{"compound": "(2×2)-O/Ru(0001) (0.25 ML, hcp hollow)", "system": "C atom (in C4H11NSi; bonded to 2 H, N and C; one of 2 alike) of reacted SiH3(NEt2) (split into C4H11NSi (on O and Ru) and 2 × H (on Ru)), at a coverage of 0.99/nm²", "method": "PBEsol ΔSCF on r2SCAN+rVV10 geometries", "remark": "not checked against measurements; other products may be lower", "core-level C 1s binding-energy shift (relative to C bonded to 2 H, N and C in gaseous SiH3(NEt2), after adding the adsorbate-free surface's work function) [eV]": -0.81}
{"compound": "amorphous In-Ga-Zn oxide (In:Ga:Zn = 1:3:6)", "system": "O atom (bonded to 2 Ga and 2 Zn; to 2 Ga and 1 Zn without the defect; 3.98 Å from the defect) at an O vacancy holding two H (charge +2; as one H on metal and a hydroxyl; the missing O was bonded to 2 Ga and 1 Zn; nearest metals Ga at 1.8 Å, Ga at 1.9 Å, Zn at 2.6 Å, Zn at 3.2 Å and Ga at 3.4 Å)", "method": "r²SCAN", "remark": "not checked against measurements; a learned potential made the glass; without the cell's charged background, about 0.2 eV higher per unit of positive charge; with the core hole its sign may differ", "initial-state O 1s core-level binding energy shift relative to the O average in the defect-free film [eV]": 0.85, "defect-induced initial-state shift in the O 1s binding energy of the same atom [eV]": 0.42}
{"compound": "gallium nitride (GaN)", "system": "Mn–Li defect pair (Mn_Ga–Li_i), charge 0, spin 5/2, about Cs symmetry, nucleus: Ga with 4 N at 1.90 to 1.96 Å, 3.09 Å from the atom with the most spin, mean of 2 alike", "method": "HSE06", "remark": "the isotropic part lacks core polarization", "smallest-magnitude principal value of the ⁶⁹Ga hyperfine tensor [MHz]": 9.12, "⁶⁹Ga A-tensor eigenvalue of intermediate magnitude [MHz]": 10.0, "largest-magnitude principal value of the ⁶⁹Ga hyperfine tensor [MHz]": 11.8}
{"compound": "amorphous phase of Al3O3N", "system": "one N2 molecule, at rest in the lowest-energy site of one cell, centered 2.15 Å from the nearest atom of the pristine glass, shortest contact N–Al 2.36 Å", "method": "r2SCAN+rVV10", "remark": "a learned potential made the glass; for the intact gas, which may also react with the glass", "highest harmonic frequency of the guest (host atoms fixed) [cm^-1]": 2420, "2nd highest harmonic eigenfrequency of the guest with the glass immobilised [cm^-1]": 370, "rigid-host harmonic frequency ω of guest mode 3 (in descending order of frequency) [cm^-1]": 300, "harmonic wavenumber ν̃ of the 4th highest guest mode in a rigid glass matrix [cm^-1]": 280, "harmonic wavenumber ν̃ of the 5th highest guest mode in a rigid glass matrix [cm^-1]": 250, "harmonic wavenumber ν̃ of the 6th highest guest mode in a rigid glass matrix [cm^-1]": 170}
{"compound": "a single W adatom on one layer of pseudomorphic Ru on Ir(111)", "method": "r2SCAN+rVV10", "remark": "this method missed its lab check on metal adatoms; the program warned about an electronic state; the added element's arrangement is assumed", "atomic adsorption energy with respect to the isolated atom (negative means binding) [eV]": -7.406}
{"compound": "the aqueous oxidation of the Si-Ge bond of SiH2(OH)-GeH3 (a cluster model of SiGe) by peracetic acid with HF", "system": "3 further explicit waters, etchant at 1 mol/L, its parts already together, multistep oxidation", "method": "PBE0-D3(BJ)/SMD//B3LYP-D4", "remark": "this method missed its lab check; ωB97M-V's barriers for Ge and SiGe are far above those from measured etch rates", "Δ‡G at 25 °C (greatest increase from the reactants or any preceding local minimum) [kJ mol⁻¹]": 80.0, "log10 k (Eyring, per bond, k in s⁻¹, 25 °C, 1 M preassociated etchant)": -1.2}
{"compound": "SiGe (F-43m) with O on 6.25% of the Si sites (1.5×10²¹ cm⁻³)", "system": "ordered alloy, periodic array of neutral dopants, at the undoped r2SCAN lattice, site symmetry mm2, no spin-orbit coupling", "method": "r²SCAN", "remark": "not checked against measurements; the host is distorted throughout the cell; another form is close in energy, and other methods may prefer it; other states lie between the host-like edges; its carriers are neither clearly free nor bound", "computed doping-induced change in the separation of the host-like conduction and valence band edges [eV]": 0.514}
{"compound": "NaCl-type AlN with Fe substituting 8.33% of the cations", "system": "fully relaxed, single Al44Fe4N48 SQS", "method": "HSE06 on r2SCAN+rVV10 geometries", "remark": "the same calculation in r2SCAN+rVV10 missed its lab check; a structure wasn't relaxed in its final electronic state; an electronic state is unsure", "ΔE relative to wurtzite [meV per formula unit]": 297.6}
{"compound": "(111) BaF2 surface", "system": "reaction Ba(C2H5)2* → Ba vacancy + Ba(C2H5)2(g) at a top Ba atom (originally bonded to 7 F), in-plane supercell area: 1.48 nm2", "method": "rev-vdW-DF2//r2SCAN+rVV10", "remark": "not checked against measurements", "energy cost of releasing the etch product from the surface into the gas phase [eV]": 4.80}
{"compound": "a single Al adatom at a B step (with a triangular microfacet) of Ag(111)", "method": "PBEsol", "remark": "the same calculation in r2SCAN+rVV10 missed its lab check on metal adatoms; the adatom is metastable, as it's lower once it enters or rearranges the surface", "E_ads(step foot) relative to the gas-phase atom (negative = exothermic) [eV]": -3.873}
{"compound": "clean wurtzite ZnO(10-10)", "system": "O atom (bonded to H and C; donating an H bond to O) of intact adsorbed HCOOH, at a coverage of 0.75/nm²", "method": "r2SCAN ΔSCF on r2SCAN+rVV10 geometries", "remark": "at best metastable, as a reacted form is lower", "E_B(O 1s) (adsorbate-free surface E_vac = 0, calibrated to one experimental line) [eV]": 537.93, "O 1s binding energy shift relative to the substrate peak [eV]": 2.46, "initial-state O 1s chemical shift referenced to the substrate signal [eV]": 1.03, "final-state component of the O 1s CLS (referenced to the substrate line) [eV]": 1.43}
{"compound": "SiFI3* → SiI3* + F* on Co/Si-terminated CoSi2(110)", "method": "RPBE//rev-vdW-DF2", "remark": "not checked against measurements", "energy of reaction with all species adsorbed separately [eV]": -0.81}
{"compound": "amorphous In-Zn oxide (In:Zn = 5:1)", "system": "In atom (bonded to 6 O; 3.04 Å from the defect) at interstitial H (charge +1; as a hydroxyl; nearest metals Zn at 2.4 Å, In at 2.6 Å, In at 2.7 Å, In at 3.0 Å and In at 3.1 Å)", "method": "HSE06 on r2SCAN geometries", "remark": "such values missed their lab check, which had only other elements; a learned potential made the glass", "¹¹⁵In C_Q [MHz]": 146}
{"compound": "amorphous indium gallium zinc oxide with an atomic ratio of In:Ga:Zn = 2:3:1", "system": "36 Ga atoms, pristine structure from quench run 3", "method": "LAK on r2SCAN geometries", "remark": "such values missed their lab check; a learned potential made the glass", "overall mean magnitude of the ⁷¹Ga NMR quadrupolar coupling C_Q [MHz]": 15.0, "⟨abs(C_Q)⟩ of ⁷¹Ga over the 22 sites with 4 Ga–O bonds each [MHz]": 16.1, "⟨abs(C_Q)⟩ of ⁷¹Ga over the 14 sites with 5 Ga–O bonds each [MHz]": 13.3}
{"compound": "m-HfO2", "system": "C–S defect pair (C_O–S_O), charge +1, spin 1/2, on the O site with 3 Hf at a mean 2.08 Å and the O site with 3 Hf at a mean 2.08 Å, about C1 symmetry, nucleus: Hf with 6 O at 2.04 to 2.23 Å and 1 C at 2.37 Å, 2.37 Å from the atom with the most spin", "method": "r2SCAN on HSE06 geometries", "Voronoi atomic spin population ρ [electrons]": 0.041}
{"compound": "inward diffusion of F on Ru/Si-terminated RuSi (110) (CsCl type)", "system": "F areal density 1.4 nm⁻², from the energetically preferred site in the top 2.15 Å to that 2.15–4.3 Å below the surface", "method": "BEEF-vdW + harmonic transition-state theory on rescaled rev-vdW-DF2 geometries and vibrations", "remark": "not checked against measurements; the shallow and deep sites lie at nearly one depth; a host atom moved far off its site; metastable, as a structure with a displaced host atom lies lower; rough, as the saddle is mainly a motion of other atoms", "lg(k/s⁻¹) at 200 °C": 12.7, "lg(k/s⁻¹) at 300 °C": 12.7, "lg(k/s⁻¹) at 400 °C": 12.7}
{"compound": "ZrC", "space_group": "Fm-3m", "system": "Hf migration by the vacancy mechanism, on Zr's site, paired with a vacancy of Zr", "method": "RPBE on r2SCAN geometries", "remark": "the same calculation in r2SCAN missed its lab check; a lower resting form isn't counted; a lower path may be missing", "extrinsic diffusion activation energy (fixed vacancy concentration) [eV]": 4.75}
{"compound": "cubic sodium chloride (NaCl)", "space_group": "#225", "system": "sheared along [110] on (001), cell otherwise free to relax", "method": "r²SCAN", "length of the most stretched Na–Cl bond at 0% shear strain [angstrom]": 2.799, "length of the most stretched Na–Cl bond at 1.4% shear strain [angstrom]": 2.799, "length of the most stretched Na–Cl bond at 3.5% shear strain [angstrom]": 2.801, "length of the most stretched Na–Cl bond at 7% shear strain [angstrom]": 2.807, "length of the most stretched Na–Cl bond at 10.5% shear strain [angstrom]": 2.818, "length of the most stretched Na–Cl bond at 14% shear strain [angstrom]": 2.833}
{"compound": "cubic Y2O3", "space_group": "Ia-3", "system": "interstitial O, net spin 0 μB at charge 0 and 1 μB at charge -1, in a metastable form at charge 0", "method": "HISS", "remark": "one charge is never the lowest (negative U); this method missed its lab check", "(0/-) CTL above the VBM [eV]": 2.92, "(0/-) CTL below the CBM [eV]": 3.50}
{"compound": "Mg at the Σ17 [001] (530) STGB in Mo (bcc)", "system": "boundary loaded with 1.15 solute atoms per nm²", "method": "r²SCAN", "remark": "this method missed its lab check", "segregation energy at the most favorable segregation site, referenced to the lowest-energy bulk Mo site (negative means segregation is favorable) [eV]": -0.36}
{"compound": "clean Ta(110)", "system": "surface Ta atom (bonded to 10 Ta, and to N of the adsorbate; 0.3 Å above the adsorbate-free surface's top heavy atom) beside intact adsorbed SiMe3(NMe2), at a coverage of 0.81/nm²", "method": "r2SCAN+rVV10", "smallest bonded Ta–Ta distance [angstrom]": 2.84, "longest Ta–Ta bond [angstrom]": 3.46, "surface–adsorbate Ta–N bond length [angstrom]": 2.39}
{"compound": "chlorine-passivated (2×1) reconstruction of the germanium (001) surface, outside the reaction site", "system": "reaction F* + H* → HF(g) (recombinative desorption) at the two atoms of one dimer (Ge-F and Sn-H), 2.56 nm² simulation cell", "method": "HSE06-D3(BJ)//r2SCAN+rVV10", "remark": "r2SCAN+rVV10 missed its lab check on barriers", "activation energy E_a [eV]": 1.67, "energy barrier of the reverse surface reaction, from adsorbed products [eV]": 1.20}
{"compound": "α-cristobalite SiO2(101) with 4.9 single silanols per nm²", "system": "reaction O-In(NMe2)2* + NH3 → O-In(NH2)(NMe2)* + HNMe2 (co-reactant's ligand exchange; following O-H* + In(NMe2)3 → O-In(NMe2)2* + HNMe2; the grafted In is bonded to one O and one OH of the surface), 1.63 nm² cell", "method": "r2SCAN+rVV10", "remark": "the saddle covers only a later part of the step; the starting surface has a lower form", "transition-state ν_imag (lower bound) [cm^-1]": 386}
{"compound": "Si", "system": "B–S defect pair (B_Si–S_Si), M_tot = 0 μ_B at q = +1, M_tot = 1 μ_B at q = 0", "method": "HISS", "remark": "such values missed their lab check", "emission FWHM at 0 K for electron capture in charge state +1 [eV]": 0.09, "spectral width of the emission at T = 0 K (h⁺ capture, initial q = 0) [eV]": 0.12}